DFT (r2SCAN) predicts that L12 AgAu3 (+1.5% biaxial strain in the (001) plane) has an electronic DOS in a window of about ±0.2 eV centered on the Fermi energy of 0.252 states/eV per atom, a mean magnitude of the group velocity on the Fermi surface of 10.62 10⁵ m/s, an E_strained − E_unstrained of 2.313 meV atom⁻¹ and a mean in-plane stress σ_∥ (positive = tensile) of 1.410 GPa.
DFT (r2SCAN) gives rock-salt AlP [Fm-3m] an electronic DOS in a window of about ±0.2 eV centered on the Fermi energy of 0.280 states/eV per atom and a mean magnitude of the group velocity on the Fermi surface of 6.436 10⁵ m/s.